Computed values

DFT-r2SCAN predicts that substitutional Ga on the Al site at the Al-core 90° Shockley partial in AlSb (#216) (Burgers vector 1/6⟨112⟩, line along ⟨110⟩, glide plane (111), core structure: glide set, with the double-period reconstruction, one defect per 17.5 Å of line) (remark: this method missed its lab check in Si) has a binding energy to the dislocation (positive = attractive) at a Fermi level 0.31 eV above the VBM of 0.23 eV and a binding energy to the dislocation (positive = attractive) at a Fermi level 0.85 eV above the VBM of 0.23 eV.
r2SCAN+rVV10//rev-vdW-DF2 gives Al(dmap)I2* → AlI2* + dmap* on the Al-terminated Ni2Al3(10-11) surface (dmap: 1-dimethylamino-2-propoxide) (remark: this method puts whole depositions too far uphill) a reaction energy with each species adsorbed separately of -0.22 eV.